Ba2HfPbO6 (space group I4/m) by DFT-PBEsol (remark: without LO-TO splitting) → highest Γ-point phonon frequency 728 cm-1
Ti2AlC MAX phase (space group P63/mmc) by DFT (LDA) (remark: without LO-TO splitting) → highest Γ-point phonon frequency 680 cm-1